DFT results

According to r2SCAN+U, monoclinic MnO4Pd (P21/c) has a volumetric mass density of 5.93 g/cm³ and an energy above the lowest-energy combination of other phases of 26 meV atom⁻¹. At the HSE06 with spin-orbit coupling level, monoclinic AsBiISSbTe3 (Pm) shows a CBM k-linear spin-splitting strength (HSE06+SOC) of 1.25 eV Å, an overall single-axis fraction of the CBM spin texture (HSE06) of 52 %, a HSE06 lowest direct band gap minus fundamental band gap, both including spin–orbit coupling of 0.00 eV, an overall uniaxial spin fraction at the valence band maximum in HSE06 of 57 %, a valley splitting at the valence band maximum (HSE06) of 0.000 meV and a relative weight of the Rashba component in the HSE06 conduction-band-edge spin texture of 99 %.